DFT results

compound	space group	case	method	result
Bi2Ca3O7	Cmc2_1	-	DFT (r2SCAN)	least plasma energy over polarisations 0.09 eV; ratio of the second-greatest to the greatest of the three principal plasma energies 0.71; share of sunlight that a flat surface absorbs 73 %; transmittance of daylight through a film 10 nm thick 89 %; plasmonic quality −ε1/ε2 at 633 nm 0.00; reflectance at 633 nm 10 %
(110) SnBa4Sb surface	I4mm	-	DFT (r2SCAN)	ionization energy 1.91 eV
Pt3Y2Ge5	Ibam	element: Y	r²SCAN, harmonic	lowest optical phonon at Γ (negative if imaginary) by r2SCAN 23 cm⁻¹; highest phonon at Γ without the LO shift by r2SCAN 271 cm⁻¹; lowest phonon among the waves that double the cell (negative if imaginary) by r2SCAN 32 cm⁻¹; most imaginary phonon (negative, or 0 if there is none) by r2SCAN 0 cm⁻¹; top of the phonon spectrum by r2SCAN 274 cm⁻¹; mean phonon frequency by r2SCAN 140 cm⁻¹
Sc2In2N	R-3m	-	DFT (r2SCAN)	shear modulus 40 GPa; Young's modulus 105 GPa